DFT results

At the PBE0-D3(BJ) on r²SCAN+rVV10 geometries level, the reaction W-O + H2O → W-OH + H-O of one molecule with one W-O bond in vitreous WO3 (representative scissile bond of 1.94 Å, attacked W center 6-fold coordinated by O, departing O 2-fold by W with a bond angle of 121°) (remark: the same calculation in r2SCAN+rVV10 missed its lab check on reaction energies; a learned potential made the glass; other bonds change too; its cells are open ones, with large voids; the search is unsure in glasses with a metal) shows a ΔE_rxn (vs. free molecule + empty glass, negative = favourable) of 0.13 eV. According to ωB97X-D3(BJ), the gas-phase adduct of Sn(CH3)2F2 with HF preceding protonolysis to Sn(CH3)F3 and CH4 (spin multiplicity 1) has a ΔS with respect to the free reactants at 298 K and 1 bar of -124.1 J/(mol K) and a Σq_Hirshfeld (atoms of reactant 1) of 0.06 e. According to ωB97M-V/C-PCM//B3LYP-D4, the wet-etch step in which water cleaves the Ti-O bond of Ti(OSiH3)2(OH)-OSiH3 (cluster model of Ti silicate) (hydrolysis in pure H₂O, 3 explicit waters in addition to the reactants) (remark: this method missed its lab check; the metal has fewer neighbors than in many solids, so may react far more easily than its film; the metal may hold too few waters; ωB97M-V's barriers on metals are below measured ones; forms with a further bridge, which can be much lower, were left out) has an effective activation Gibbs energy at 25 °C (maximum rise above the lowest preceding minimum, reactants included) of 48.8 kJ/mol and a log10 of the pseudo-first-order Eyring rate constant per bond in s⁻¹ at 25 °C in pure water of 4.2. At the r²SCAN molecular dynamics level, one impact of a neutral 25 eV Ar atom on monoclinic HfO2(-111) hydroxylated with 2.3 nm⁻² terminal and 2.3 nm⁻² bridging OH, then with 4.6 nm⁻² of the OH exchanged for Cl (vertical incidence, aimed 0.1 Å from the highest Hf, line passing 1.97 Å from an Cl at z = +1.2 Å and 0.10 Å from an Hf at z = −0.3 Å (z up from the top), slab 0 K, depth below the host's top atom, negative above) (remark: the total energy wasn't well conserved; one trajectory, not a mean) shows a total kinetic energy of the slab atoms after 36.3 fs of 8.12 eV, a total kinetic energy of the slab atoms after 47.8 fs of 11.14 eV, a total kinetic energy of the slab atoms after 57 fs of 9.92 eV, a total kinetic energy of the slab atoms after 66 fs of 9.31 eV, a total kinetic energy of the slab atoms after 75.1 fs of 8.54 eV and a total kinetic energy of the slab atoms after 117.7 fs of 4.65 eV. According to DFT-r2SCAN, an O atom (bonded to 4 In; 2.56 Å from the defect) at an O vacancy (charge +2; the missing O was bonded to 3 In; nearest metals In at 2.2 Å, In at 2.4 Å, In at 2.6 Å, In at 3.0 Å and In at 3.4 Å) in amorphous-phase In2O3 (remark: such values missed their lab check; a learned potential made the glass) has an electric quadrupole coupling constant C_Q of the O-17 nucleus of 1.67 MHz and a η_Q of 0.85. At the r²SCAN+rVV10//rev-vdW-DF2 level, the surface reaction CH3CH(CH3)OH_ads → CH3CH(CH2)OH_ads + H_ads on Ru(0001) with 9.8 × 10¹⁴ cm⁻² of preadsorbed O (1.02 nm² surface supercell) (remark: the same calculation in rev-vdW-DF2 missed its lab check on clean surfaces' barriers; the barrier may be too high, as the path starts above the reactants' lowest state) shows an activation energy from the adsorbed reactant of 0.96 eV and a coverage-induced shift of the transition-state energy from its clean-surface value, both relative to the gas phase of 0.03 eV. At the PBEsol ΔSCF on r²SCAN+rVV10 geometries level, a Cl atom (in ClMoO2; bonded to Mo) of the adsorbed product of the step Ge-H* + MoO2Cl2 → Ge-MoO2Cl* + HCl on Ge(111), with one H on each top Ge atom (coverage 0.80 per nm²) (remark: its lab check passed, but had no case like this; the product may have lower forms; less sure, as electrons probably drifted into a level that the hole pulls down) shows a Cl 2p3/2 binding energy (referenced to the vacuum level of the adsorbate-free surface, calibrated to one measured line) of 203.99 eV. At the r²SCAN+rVV10//rev-vdW-DF2 level, the reaction Co(iPr-dad)2* → Co(iPr-dad)* + iPr-dad* on Co/Si-terminated CoSi(100) precovered with 5.1 Cl per nm² (1.56 nm² cell, iPr-dad: 1,4-diisopropyl-1,4-diazabutadiene) (remark: the same calculation in rev-vdW-DF2 missed its lab check on clean surfaces' barriers; the energy of spin polarization is rev-vdW-DF2's; the barrier may be far too high, as the path may not begin at the reactant's lowest pose; the surface itself rearranges; the layer rearranges into a higher form than its reference, and a lower one may exist; a lower path may have been missed; DFT didn't follow the whole path; the slab's lower magnetic state isn't used; may be off by tenths of an eV, from the treatment of spin) shows an activation energy from the adsorbed reactant of 2.69 eV. According to RPBE on r²SCAN geometries, In replacing C in Ti2CN (space group I41/amd, No. 141) (ordered phase of the alloy) (remark: not checked against measurements) has a dissolution energy of In with bulk In and diamond as reference states of 8.32 eV. According to LAK on r²SCAN geometries, an O atom (neighbours In at 2.11 Å (which has 6 O), In at 2.18 Å (4 O), In at 2.24 Å (5 O), In at 2.52 Å (7 O); 3.46 Å from the defect) at an O vacancy holding one H (charge -1; as H on metal; the missing O was bonded to 2 In and 2 Ga; nearest metals In at 1.6 Å, In at 2.0 Å, Ga at 2.2 Å, Ga at 3.0 Å and Ga at 3.3 Å) in a-InGaO (In:Ga = 2:1) (remark: such values missed their lab check; a learned potential made the glass; it may ionize in a larger cell; metals trap two of the electrons, and in HSE06 such forms are almost never as stable as charge +1; includes a lasting rearrangement of the glass) has an electric quadrupole coupling constant C_Q of the O-17 nucleus of 1.71 MHz and a η_Q of 0.76. At the r²SCAN+rVV10//rev-vdW-DF2 level, the decomposition of surface-bound Si3H8 to surface-bound SiH3SiHSiH3 and H on Si-terminated PtSi(011) (b < a < c) bearing an Si precoverage of 15.8 per nm² (1.58 nm² surface supercell) (remark: the same calculation in rev-vdW-DF2 missed its lab check on clean surfaces' barriers; the surface itself rearranges; the layer rearranges into a lower form than its reference; an adsorbed state may be short-lived; the search may have missed a lower arrangement of the layer) shows a reverse E_a relative to isolated adsorbed products of 1.94 eV. At the DD-RSH-CAM level, Au at an interstitial site in ordered Sc0.125Al0.875N (space group Cm, No. 8) (ordered phase of the alloy) (remark: a lower state may be missing; spin-orbit coupling matters here, and is left out; less sure for a partly filled d or f shell; this method missed its lab check) shows a (+/−) level relative to the valence band maximum of 4.52 eV, a (+/−) level's depth below the conduction band minimum of 1.48 eV, a (−/2−) level relative to the valence band maximum of 5.63 eV and a (−/2−) level's depth below the conduction band minimum of 0.38 eV.